DFT results

| formula | symmetry | theory | remark | energy of mixing from TiAl2 and NbAl2 in the Cmmm structure [meV/atom] |
|---|---|---|---|---|
| monoclinic TiNbAl4 | Pm | PBEsol | doubtful | -8.916 |